PBEsol run on TaMo4Ni (P3m1) finished: mean atomic volume = 15 Å³ per atom
r²SCAN run on Rh₇Al (Fm3̄m, cubic), ε_biax = -2.25% in the (001) plane finished: mean atomic volume = 13 Å³ per atom
r²SCAN run on BaCuBiS3 (P21/m), +0.75% uniaxial strain along [010] finished: mean atomic volume = 25 Å³ per atom
PBEsol run on WSiO₄ (I4₁md, tetragonal), chemically ordered, Imm2 finished: mean atomic volume = 9 Å³ per atom